Computed values

In<sub>3</sub>GaAs<sub>2</sub>SbP (C2, monoclinic) | CAM-B3LYP (remark: doubtful: it includes the strain energy of another functional's geometry) | E<sub>mix</sub> (ref. In<sub>3</sub>GaAs<sub>2</sub>Sb<sub>2</sub> and In<sub>3</sub>GaAs<sub>2</sub>P<sub>2</sub>, both Pmm2): 9.325 meV per atom